r²SCAN+U predicts that the (101) surface of LiCaUF8 in I-4 (ending in Li over F, from the bulk band edges) has an ionization potential (IP) of 6.27 eV.

HSE predicts that a MoLuO4(110) slab in C2/c, monoclinic (terminated by LuO over O, from the bulk band edges) has an ionization potential (IP) of 3.92 eV.

r²SCAN predicts that wurtzite-derived Zn2PN3 has a V/N of 10.4 Å3/atom.

HSE gives an ordered Ge0.125Si0.875(111) slab in P-43m, cubic (terminated by GeSi3 over 4 Si, from the bulk band edges) an electron affinity (EA) of 4.13 eV.

HSE predicts that Sn on Zn's site next to a vacancy of O in wurtzite ZnO in P63mc (remark: Sn_Zn–v_O(+4) may not be converged) has a binding energy of the complex (p-type limit, EF = Ev, energy cost of separating the pair) of -2.12 eV.

r²SCAN on a learned potential's paths gives Va(O) migration in SnSrO3 in Imma, orthorhombic (ion charge: -2, path: the easiest that leads in all three directions) a migration barrier Em for 3D percolation of 0.74 eV.

HSE gives Ca on Y's site next to a vacancy of Y in cubic Y2O3 in Ia-3 (remark: Ca_Y–v_Y(+2) can rearrange into a lower defect; the host may rearrange around Ca_Y–v_Y(+2); the host may rearrange around Ca_Y(+1); the host may rearrange around v_Y(+2); a lower state of v_Y(+2) may be missing) a binding energy of the complex (Fermi level at the host's own trapped hole's level, energy cost of separating the pair) of 0.21 eV.

r²SCAN with HSE06 band edges gives Mg on Ga's site in HgGa4P4Se in R3m (site 3a at 0 0 0.59) a (0/-) charge transition level above the VBM of 0.05 eV and a (0/-) charge transition level below the CBM of 1.58 eV.

r²SCAN+rVV10 gives a GeSe2(100) slab in Fdd2, orthorhombic (terminated by half a plane of Ge over Se, from the bulk band edges) an ionization potential (IP) of 6.16 eV.

r²SCAN with HSE06 band edges predicts that F on S's site in Cu2HgIn2S5 in Cm (site 2a at 0.29 0 0.53, in the growth that favours it most) has a formation energy at the VBM for charge state +1 of 0.70 eV, a formation energy at the VBM for charge state 0 of 1.44 eV and a formation energy at the VBM for charge state -1 of 2.42 eV.

r²SCAN with HSE06 band edges predicts that Li on Hg's site in Cu2HgSiSe2S2 in Fmm2 (in the growth that favours it most) has an energy of defect formation with the Fermi level at the gap centre of 0.06 eV.

r²SCAN gives the (001) surface of Ba3BiRu2O9 in C2/c (ending in half a plane of Bi over O, from the bulk band edges) an electron affinity (EA) of 2.79 eV.

r²SCAN gives a dilute Bi solute in L12 Al3Sc in Pm-3m, cubic (remark: it replaces Al; with a chemical potential of -0.33 eV for the replaced atom) a heat of solution with respect to the pure elemental solute of 1.44 eV.

r²SCAN+U gives a Va(Fe)^0 center in V4FeMnO12 in C2, monoclinic (under iron-rich conditions) a change in total magnetic moment of -2 μ_B.

r²SCAN with HSE06 band edges gives a Ho(Y) center in Y2BaO4 in Pnma, orthorhombic (4c position, (x, y, z) = (0.08, 0.25, 0.89), growth chemical potentials minimizing the defect's E_form) a formation energy at the VBM for charge state 0 of 0.09 eV.

r²SCAN+U gives the (100) surface of Ba2CrO4 in Pnma (ending in O (out of BaO) over Ba (out of BaO) and Ba) an O surface-atom displacement along the outward normal, referenced to the slab center of -0.25 Å.